At the PET-OMat-S (machine-learned potential) level, CsNaOsO4 (space group I-4) (uniaxially strained by +1% along [001]) shows a mean atomic volume of 24.7 A^3/atom.
At the DD-RSH-CAM level, C14H22Cl2Cu2N4O2 (space group P-1) (at 6 GPa) shows a calculated electronic band gap of 2.33 eV.